Simulation summary

When the reaction Si-N + HBr → Si-Br + H-N of one molecule with one Si-N bond in Si-rich a-SiN:H with 13 at.% H (Si₅₂N₅₆H₁₆ model) (at one 1.74 Å bond picked for a low transition state and for a low product, with the attacked Si bonded to 2 N and 2 Si, and the leaving N to 1 H and 2 Si at angles of 113° and 138° to the bond, in the product) is calculated with r2SCAN+rVV10 (remark: the glass is a bond-switching model; the attacked bond doesn't fully break), the leaving-group distance d(Si–N_lg) at the attacked Si is 1.89 angstrom, the separation between the Si under attack and the incoming molecule's Br is 2.81 angstrom, the Br(molecule)–H(transferred) distance is 2.76 angstrom and the interatomic distance between the departing N and the migrating H is 1.03 angstrom.